Calculations on a 4-layer stack of BN in Ab Ca Ac Ca stacking (stacking listed bottom to top, anions in uppercase) with rev-vdW-DF2 (remark: not checked against measurements; this method probably binds layers somewhat too strongly) yield an interlayer adhesion energy per interface of 21.06 meV/Å^2.

Calculations on a 4-layer stack of GaS in AbbA CaaC BccB CbbC stacking (stacking listed bottom to top, anions in uppercase) with LDA (remark: not checked against measurements; the LDA lacks long-range dispersion) yield an interlayer adhesion energy per interface of 8.46 meV/Å^2.

Calculations on a 180°-twisted heterobilayer of MgCl₂ atop ZrS₂ sliding from the stacking sequence AbC AcB to AbC BaC (site letters run upward, cations lowercase and anions uppercase, layers constrained to equal in-plane lattice constants) with LDA (remark: not checked against measurements; the LDA lacks long-range dispersion) yield a binding energy between the layers in the AbC AcB stacking of 8.52 meV/Å^2.

With r2SCAN+rVV10, we obtain for a monolayer of PtS₂ atop a polar Ga₂Te₃ monolayer isostructural with α-In₂Se₃ (cells: 2×2 on √3×√3, twist: 30°, polar layer: strained to match, dipole toward PtS₂, fourfold side at the interface) (remark: not checked against measurements; rough, as the gap is nearly or fully closed) an interlayer binding energy E_b of 13.84 meV/Å^2, an interlayer spacing d (between the facing atomic planes) of 3.550 Å, an electrostatic potential difference (top vacuum minus bottom vacuum) of 0.635 V and an interlayer electron transfer (polar layer → PtS₂) of 6.71 ×10¹² cm⁻².